Simulation summary

Crystal  Symmetry  System  Functional  Result
CaCdOTe  P63mc  -  r2SCAN  lowest ω_opt(Γ) (< 0 if imaginary) 39.63 cm⁻¹
monoclinic Si3C2  Cm  (001) biaxial strain, ε = +0.8%  r2SCAN+D4  electronic density of states near the Fermi level (within about 0.2 eV) 0.136 states/eV per atom